Simulation summary

formula	space group	system	observed	theory	remark	result
CsMo3S3	P63/m	(0001) surface, 8.8 Å film	-	SCAN+rVV10	-	electron affinity 4.0 eV
Ti₃NbGe₅Si₃	P2, No. 3	neutral V_Ti center (next to 5 Ge, 2 Nb, 5 Si and 2 Ti), supercell of 36 atoms	-	r2SCAN	-	density of states within about 0.4 eV of the Fermi energy 0.377 states/eV per atom
ScTiIrCo	F-43m	neutral Sc-on-Ir antisite, 32-atom cell	-	r2SCAN	-	density of states within about 0.4 eV of the Fermi energy 0.525 states/eV per atom; spin polarization around the Fermi energy 43.54 %; total magnetization of the cell 7.973 μB; maximum site-projected spin moment 1.531 μB
CdAs2	Pna21	(110) surface, 9.9 Å film	-	r2SCAN	-	electron affinity 3.5 eV
RbCl₂(100) surface	I4/mmm, No. 139	6.7 Å slab	-	r2SCAN	-	surface formation energy 0.3 J m⁻²
AlB₂P₂As(100) surface	I4̄m2, No. 119	3.4 Å slab	-	PBEsol	-	surface formation energy 0.9 J m⁻²
pyrite-type SiN₂	-	Pt_Si center, site fraction 1/8	-	r2SCAN	doubtful	ΔE_sub 4.3 eV
CoRuAg₃Cu₃	P2/m, No. 10	-	-	HSE12	-	net magnetic moment μ 0.4 μ_B/atom
MgYAu₂Zn₂	P3̄m1, No. 164	-	-	OFR2	-	density of states within about 0.4 eV of the Fermi energy 0.459 states/eV per atom
Fe₄Ni₅(010) surface	Immm, No. 71	17.6 Å slab	-	PBEsol	doubtful: a label or description may not fit the structure that was computed	slab thickness between the outermost nuclei 16.39 angstrom
fluorite-type BaF₂(110) surface	-	8.7 Å slab	bulk BaF2 (fluorite, Fm-3m): smallest direct gap 11.0 eV (single crystal, Γ15-Γ1 interband transition, above exciton peak, reflection spectra)	HISS+SOC	-	theoretical direct gap Eg,dir 8.205 eV
LiBiS	P2₁/m, No. 11	-	-	r2SCAN	-	atomic volume 25 Å³ per atom
Ca₂SiO₄(001) surface	C2/c, No. 15	8.9 Å slab	-	r2SCAN	-	theoretical direct gap Eg,dir 4.593 eV
Ti₂W	P3̄m1, No. 164	neutral Ti_W center, supercell of 27 atoms	-	PBEsol	-	density of states within about 0.4 eV of the Fermi energy 1.411 states/eV per atom
tetragonal zircon BiVO₄	-	-	-	TPSSh	-	theoretical width of the largest electronic gap close to EF 3.367 eV; theoretical occupied-unoccupied gap 3.367 eV
tetragonal YNbO₄	-	Mn_Nb center, site fraction 1/10	undoped YNbO4 (C2/c): band gap 4.1 eV	HSE06	-	theoretical width of the largest electronic gap close to EF 3.706 eV; theoretical occupied-unoccupied gap 3.706 eV; total magnetization of the cell 2 μB; maximum site-projected spin moment 1.698 μB